Calculated properties

Compound & System & Functional & Remark & Result \\
\hline
gas-phase ligand-exchange reaction GeH$_{2}$(CH$_{3}$)$_{2}$ + Al(CH$_{3}$)$_{3}$ → GeH(CH$_{3}$)$_{3}$ + AlH(CH$_{3}$)$_{2}$ & - & ωB97M-V//ωB97X-D3(BJ) & - & ratio of the Eckart tunneling-corrected to the uncorrected rate constant for the highest TS at 100 °C 1.1; ratio of the Eckart tunneling-corrected to the uncorrected rate constant for the highest TS at 200 °C 1; ratio of the Eckart tunneling-corrected to the uncorrected rate constant for the highest TS at 300 °C 1; ratio of the Eckart tunneling-corrected to the uncorrected rate constant for the highest TS at 400 °C 1 \\
protolytic cleavage of a ligand from IrCl3 by (CH3)3CNH2 yielding Ir((CH3)3CNH)Cl2 and HCl in the gas phase & - & ωB97M-V//ωB97X-D3(BJ) & - & Eckart tunnelling correction κ (triplet path, highest transition state, 100 °C) 1; Eckart tunnelling correction κ (triplet path, highest transition state, 200 °C) 1; Eckart tunnelling correction κ (triplet path, highest transition state, 300 °C) 1; Eckart tunnelling correction κ (triplet path, highest transition state, 400 °C) 1 \\
gas-phase abstraction Mo((CH3)3CN)2Cl2 + OH → Mo(CH3C(CH2)(CH3)N)((CH3)3CN)Cl2 + H2O & - & ωB97M-V//ωB97X-D3(BJ) & - & ratio of the Eckart tunneling-corrected to the uncorrected rate constant for the highest TS at 100 °C 1; ratio of the Eckart tunneling-corrected to the uncorrected rate constant for the highest TS at 200 °C 1; ratio of the Eckart tunneling-corrected to the uncorrected rate constant for the highest TS at 300 °C 1; ratio of the Eckart tunneling-corrected to the uncorrected rate constant for the highest TS at 400 °C 1 \\
the gas-phase abstraction Ni(dmap)2 + CH3 → Ni(CH3N(CH2)CH2CH(CH3)O)(dmap) + CH4 & dmap: 1-dimethylamino-2-propoxide & ωB97M-V//ωB97X-D3(BJ) & spin-contaminated & ratio of the Eckart tunneling-corrected to the uncorrected rate constant for the highest TS at 100 °C 12; ratio of the Eckart tunneling-corrected to the uncorrected rate constant for the highest TS at 200 °C 4.1; ratio of the Eckart tunneling-corrected to the uncorrected rate constant for the highest TS at 300 °C 2.5; ratio of the Eckart tunneling-corrected to the uncorrected rate constant for the highest TS at 400 °C 1.9 \\
reaction of gaseous PtH(CH$_{3}$)(cod) with SiH$_{4}$ to give PtH$_{2}$(cod) and SiH$_{3}$CH$_{3}$ & cod: 1,5-cyclooctadiene & ωB97M-V//ωB97X-D3(BJ) & - & ratio of the Eckart tunneling-corrected to the uncorrected rate constant for the highest TS at 100 °C 1.1; ratio of the Eckart tunneling-corrected to the uncorrected rate constant for the highest TS at 200 °C 1; ratio of the Eckart tunneling-corrected to the uncorrected rate constant for the highest TS at 300 °C 1; ratio of the Eckart tunneling-corrected to the uncorrected rate constant for the highest TS at 400 °C 1 \\
gas-phase insertion WH2Cp2 + SiF2 → WH(SiHF2)Cp2 & - & ωB97M-V//ωB97X-D3(BJ) & - & ratio of the Eckart tunneling-corrected to the uncorrected rate constant for the highest TS at 100 °C 1.5; ratio of the Eckart tunneling-corrected to the uncorrected rate constant for the highest TS at 200 °C 1.3; ratio of the Eckart tunneling-corrected to the uncorrected rate constant for the highest TS at 300 °C 1.2; ratio of the Eckart tunneling-corrected to the uncorrected rate constant for the highest TS at 400 °C 1.1 \\
the gas-phase protolysis WOF4 + (CH3)2NNH2 → WO(CH3N(CH3)NH)F3 + HF & - & ωB97M-V//ωB97X-D3(BJ) & - & ratio of the Eckart tunneling-corrected to the uncorrected rate constant for the highest TS at 100 °C 1; ratio of the Eckart tunneling-corrected to the uncorrected rate constant for the highest TS at 200 °C 1; ratio of the Eckart tunneling-corrected to the uncorrected rate constant for the highest TS at 300 °C 1; ratio of the Eckart tunneling-corrected to the uncorrected rate constant for the highest TS at 400 °C 1 \\
reaction of Ga(CH$_{3}$)$_{3}$ with CH$_{3}$SH to form Ga(CH$_{3}$S)(CH$_{3}$)$_{2}$ and CH$_{4}$ in the gas phase & - & ωB97M-V//ωB97X-D3(BJ) & - & ratio of the Eckart tunneling-corrected to the uncorrected rate constant for the highest TS at 100 °C 3.1; ratio of the Eckart tunneling-corrected to the uncorrected rate constant for the highest TS at 200 °C 2; ratio of the Eckart tunneling-corrected to the uncorrected rate constant for the highest TS at 300 °C 1.6; ratio of the Eckart tunneling-corrected to the uncorrected rate constant for the highest TS at 400 °C 1.4 \\
gas-phase abstraction reaction of SiCl(CH$_{3}$)$_{3}$ with CH$_{3}$ to give Si(CH$_{3}$)$_{3}$ and CH$_{3}$Cl & - & ωB97M-V//ωB97X-D3(BJ) & - & ratio of the Eckart tunneling-corrected to the uncorrected rate constant for the highest TS at 100 °C 1.1; ratio of the Eckart tunneling-corrected to the uncorrected rate constant for the highest TS at 200 °C 1.1; ratio of the Eckart tunneling-corrected to the uncorrected rate constant for the highest TS at 300 °C 1; ratio of the Eckart tunneling-corrected to the uncorrected rate constant for the highest TS at 400 °C 1 \\
the gas-phase abstraction Cu(P(CH3)3)(acac) + H → Cu(CH3C(O)CHC(CH2)O)(P(CH3)3) + H2 & acac: acetylacetonate & ωB97M-V//ωB97X-D3(BJ) & - & ratio of the Eckart tunneling-corrected to the uncorrected rate constant for the highest TS at 100 °C 4.4; ratio of the Eckart tunneling-corrected to the uncorrected rate constant for the highest TS at 200 °C 2.4; ratio of the Eckart tunneling-corrected to the uncorrected rate constant for the highest TS at 300 °C 1.8; ratio of the Eckart tunneling-corrected to the uncorrected rate constant for the highest TS at 400 °C 1.6 \\
gas-phase oxidative addition CuCp + CH3OH → CuH(CH3O)Cp & - & ωB97M-V//ωB97X-D3(BJ) & - & ratio of the Eckart tunneling-corrected to the uncorrected rate constant for the highest TS at 100 °C 1.4; ratio of the Eckart tunneling-corrected to the uncorrected rate constant for the highest TS at 200 °C 1.2; ratio of the Eckart tunneling-corrected to the uncorrected rate constant for the highest TS at 300 °C 1.1; ratio of the Eckart tunneling-corrected to the uncorrected rate constant for the highest TS at 400 °C 1.1 \\